Calculations on Au₁₀In₃ [P6₃/m] with DFT (r2SCAN) yield a mean Bader charge (Au) of -0.28 e and a mean Bader charge (In) of 0.95 e.

With DFT (r2SCAN), we obtain for Mn2NiRhN [P4/mmm] a mean Bader charge (Mn) of 1.01 e, a mean Bader charge (Ni) of 0.32 e, a mean Bader charge (Rh) of -0.86 e and a mean Bader charge (N) of -1.48 e.